Calculated properties

HSE06 on r2SCAN geometries predicts that an O atom (bonded to 1 In, 1 Ga and 2 Zn; 3.90 Å from the defect) at interstitial H (charge -1; as a hydroxyl; nearest metals In at 2.5 Å, Zn at 2.7 Å, In at 2.8 Å, In at 2.8 Å and In at 3.1 Å) in amorphous phase of In-Ga-Zn-O with 2:1:3 cation stoichiometry (remark: such values missed their lab check; a learned potential made the glass; it may ionize in a larger cell; metals trap two of the electrons, and in HSE06 such forms are almost never as stable as charge +1; includes a lasting rearrangement of the glass) has a ¹⁷O NMR quadrupolar coupling parameter C_Q of 4.60 MHz.
harmonic transition-state theory on RPBE//rev-vdW-DF2 predicts that scission of surface-bound Ni(CO)₃ into surface-bound Ni(CO)₂ and CO on the Al/Ni termination of NiAl(110) has a log10 of the forward rate constant in s⁻¹ at 200 °C of 9.7, a log10 of the forward rate constant in s⁻¹ at 300 °C of 10.2, a log10 of the forward rate constant in s⁻¹ at 400 °C of 10.6 and a log10 kb (s⁻¹ per site, unit coverages) at 300 °C of 8.5.
vdW-DF2 gives Co(0001) with adsorbed N₂O and no other surface species or termination layer (coverage 1.19 per nm², reacted: split into N2 (on Co) and O (on Co), 1 N-O bond opened) (remark: the same calculation in r2SCAN+rVV10 missed its lab check; other products may be lower) an energy of reactive adsorption from the gas phase, negative for exothermic adsorption of -3.58 eV.
transition-state theory on optB88-vdW//r2SCAN+rVV10 gives the reaction Mo(NtBu)2(NMe2)2 → Mo(NtBu)2(NMe2)* + NMe2* (Mo(NtBu)2(NMe2)2 = bis(tert-butylimido)bis(dimethylamido)molybdenum) at a full inhibitor layer of trimethoxy(propyl)silane (bound by Si(nPr)(OMe)3 → SiC5H13O2* + CH2O* + ½ H2; 2.0 per nm²) on bare W(110) (1.48 nm² cell, gas at 10 Pa) (remark: not checked against measurements; the inhibitors move aside, over an unknown barrier; with estimated vibrations) an Arrhenius activation energy of the reaction from the adsorbed state at 250 °C of 3.37 eV, a log10 k_fwd (k_fwd in s⁻¹, adsorbed reactant) at 250 °C of -23.2 and a log10 of the reactive uptake coefficient at 250 °C of -32.7.
r2SCAN-D4//PBE0-D3(BJ) predicts that the gas-phase reaction Hf(GeH3)(NMe2)3 → Hf(NMe2)3 + GeH3 (remark: not checked against measurements) has a bond dissociation enthalpy, ΔH_298 of 286.5 kJ mol⁻¹.
r2SCAN predicts that an O atom (of a hydroxyl; neighbours Zn at 2.01 Å (which has 4 O), In at 2.12 Å (5 O); H at 0.971 Å; 0.97 Å from the defect) at interstitial H (charge -1; as a hydroxyl; nearest metals Zn at 2.4 Å, Zn at 2.5 Å, In at 2.7 Å, In at 2.7 Å and In at 3.5 Å) in a-InZnO (In:Zn = 5:1) (remark: not checked against measurements; a learned potential made the glass; it may ionize in a larger cell; metals trap two of the electrons, and in HSE06 such forms are almost never as stable as charge +1; includes a lasting rearrangement of the glass; without the cell's charged background, about 0.2 eV higher per unit of positive charge; with the core hole its sign may differ) has an O 1s XPS binding energy shift (initial-state approximation) referenced to the mean of all O sites in the defect-free film of 0.53 eV and an initial-state oxygen 1s core-electron binding energy minus that of the same atom without the defect of 0.93 eV.
rev-vdW-DF2//r2SCAN+rVV10 predicts that the reaction SiH2Cl* → SiH2* + Cl* (decomposition of an adsorbed fragment; the group's Cl moves to a surface Si atom that is two bonds from its site, and its Si atom bonds to a surface Si atom that is bonded to its site) at neighbouring atoms of two dimers in one row (Si-SiH2Cl and Si-Cl) on otherwise clean silicon (001)-(2×1) surface (A = 2.36 nm² per surface cell) (remark: not checked against measurements) has a reaction energy for forming the product at the most favourable site found of -0.99 eV.
r2SCAN+rVV10 predicts that vacancy-compensated Ge-doped rocksalt AlN (Ge on 18.8% and vacancies on 6.25% of all cation sites) (relaxed lattice parameters and positions (zero stress), one Al₃₆Ge₉N₄₈ SQS, no configurational averaging) has an average effective coordination number of Al of 5.9, an average bond distance of Al to its bonded neighbors of 2.021 Å, an average effective coordination number of Ge of 5.7, an average bond distance of Ge to its bonded neighbors of 1.987 Å, an average effective coordination number of N of 5.5 and an average bond distance of N to its bonded neighbors of 2.015 Å.
r2SCAN predicts that an O atom (of a hydroxyl; neighbours In at 2.14 Å (which has 6 O), In at 2.15 Å (5 O); H at 0.963 Å; 0.96 Å from the defect) at interstitial H (charge -1; as a hydroxyl; nearest metals In at 2.6 Å, In at 2.6 Å, In at 2.8 Å, Zn at 3.1 Å and In at 3.2 Å) in amorphous In-Ga-Zn oxide (In:Ga:Zn = 2:2:1) (remark: not checked against measurements; a learned potential made the glass; metals trap two of the electrons, and in HSE06 such forms are almost never as stable as charge +1; includes a lasting rearrangement of the glass; without the cell's charged background, about 0.2 eV higher per unit of positive charge; with the core hole its sign may differ) has an O 1s XPS binding energy shift (initial-state approximation) referenced to the mean of all O sites in the defect-free film of 0.07 eV and an initial-state oxygen 1s core-electron binding energy minus that of the same atom without the defect of 0.36 eV.
r2SCAN gives w-Al₀.₇₅Sc₀.₂₅N:Ga with Ga at 33.3% of cation sites (relaxed lattice parameters and positions (zero stress), one Al₂₀Ga₁₆Sc₁₂N₄₈ SQS, no configurational averaging) (remark: the same calculation in r2SCAN+rVV10 missed its lab check) an optical dielectric constant normal to the c-axis of 5.15 and an electronic dielectric constant along [0001] of 5.33.
HSE06 gives tetragonal ZrO₂ in P42/nmc with non-compensating O vacancies at 4.69% of the O sites (relaxed lattice, Zr₃₂O₆₁ simulation cell) (remark: not checked against measurements) a direction-averaged optical permittivity of 5.38.
RPBE//rev-vdW-DF2 gives the surface reaction CHCCHCHCC_ads → CCCHCHCC_ads + H_ads on single-crystal Mo(111) (remark: not checked against measurements) a reaction energy with each species adsorbed separately of -0.25 eV.
HSE06-D3(BJ)//r2SCAN+rVV10 gives the reaction O-[C5H15N2Si]* + MoCl5 → O-MoCl4* + [C5H15N2Si]Cl at a full inhibitor layer of tris(dimethylamino)(methyl)silane (bound by SiMe(NMe2)3 + H* → SiC5H15N2* + C2H7N; 1.4 per nm²) on non-crystalline SiO₂ with 4.1 surface OH groups per square nanometer (A = 1.45 nm² per cell) (remark: not checked against measurements; one patch of a glass that a learned potential made; the slab has a lower form) a reaction energy from the separated reactants to the adsorbed products of 0.01 eV and a reaction energy from the separated reactants to the separated products of 0.20 eV.
RPBE predicts that CaF2 (space group Fm-3m) (fluorite-type structure, in shear on (001) along [100], other stresses relaxed) has a shear stress (true) at 21% applied shear strain of 4.49 GPa.
r2SCAN+rVV10 gives adsorbed O₃ on β-Ga₂O₃(010) after fluorination to 2.9 terminal plus 8.7 bridging F per nm² (adsorbed without dissociation, 0.73/nm²) (remark: the surface is metastable, as it has a lower form) a Bader net charge on the adsorbed molecule or its fragments of 0.07 e and a VL shift upon adsorption of -0.42 eV.
HSE06 on r2SCAN geometries gives 4H-SiC (P63mc) with B on 6.25% of the Si sites (3.0×10²¹ cm⁻³) (periodic array of neutral dopants, site beside 4 C (hexagonal), at the undoped r2SCAN lattice, site symmetry 3m, no spin-orbit coupling) (remark: not checked against measurements; another form is close in energy, and other methods may prefer it) a hole–dopant scattering potential (rms matrix element × cell volume) for states 1.18 Å⁻¹ apart and 0.60 eV from the band edge of 40 eV Å³.